NbWTi2C4 (space group R3m)
functional: PET-OMAD-S (machine-learned potential)
second-order elastic constant C44: 185.6 GPa
VRH Poisson's ratio: 0.261
speed of sound (longitudinal, polycrystalline): 7.533 km s⁻¹
aggregate shear-wave velocity VS: 4.286 km s⁻¹
Debye temperature from elastic wave velocities: 653.0 K

YSc₂AlN₄ (space group R3m)
functional: PBEsol
second-order elastic constant C44: 132.9 GPa
VRH Poisson's ratio: 0.233
speed of sound (longitudinal, polycrystalline): 8.895 km s⁻¹
aggregate shear-wave velocity VS: 5.250 km s⁻¹
Debye temperature from elastic wave velocities: 773.9 K

Pt₂NiAl (space group P4/mmm)
functional: MACE-MPA-0 (machine-learned potential)
second-order elastic constant C44: 111.0 GPa
VRH Poisson's ratio: 0.313
speed of sound (longitudinal, polycrystalline): 4.825 km s⁻¹
aggregate shear-wave velocity VS: 2.519 km s⁻¹
Debye temperature from elastic wave velocities: 349.4 K

Pt₂NiSi₆ (space group P-3m1)
functional: SevenNet-l3i5 (machine-learned potential)
second-order elastic constant C44: 10.11 GPa
VRH Poisson's ratio: 0.448
speed of sound (longitudinal, polycrystalline): 4.604 km s⁻¹
aggregate shear-wave velocity VS: 1.415 km s⁻¹
Debye temperature from elastic wave velocities: 193.7 K

MgHgZnS₃ (space group P3m1)
functional: PET-OMAD-S+D3(BJ) (machine-learned potential)
second-order elastic constant C44: 16.55 GPa
VRH Poisson's ratio: 0.369
speed of sound (longitudinal, polycrystalline): 4.314 km s⁻¹
aggregate shear-wave velocity VS: 1.965 km s⁻¹
Debye temperature from elastic wave velocities: 236.8 K

Al4NAs2P (space group P3m1)
functional: PET-MAD-S 1.6 (machine-learned potential)
second-order elastic constant C44: 41.65 GPa
VRH Poisson's ratio: 0.313
estimated Vickers hardness (empirical correlation): 5.724 GPa
speed of sound (longitudinal, polycrystalline): 6.475 km s⁻¹
aggregate shear-wave velocity VS: 3.380 km s⁻¹
Debye temperature from elastic wave velocities: 422.4 K

PtAg₅ (space group P-6m2)
functional: EAM (force field)
second-order elastic constant C44: 26.13 GPa
VRH Poisson's ratio: 0.359
speed of sound (longitudinal, polycrystalline): 3.743 km s⁻¹
aggregate shear-wave velocity VS: 1.756 km s⁻¹
Debye temperature from elastic wave velocities: 231.1 K

YCuOSe (space group P4/nmm)
functional: MACE-MPA-0 (machine-learned potential)
second-order elastic constant C44: 11.04 GPa
VRH Poisson's ratio: 0.336
speed of sound (longitudinal, polycrystalline): 4.065 km s⁻¹
aggregate shear-wave velocity VS: 2.022 km s⁻¹
Debye temperature from elastic wave velocities: 263.0 K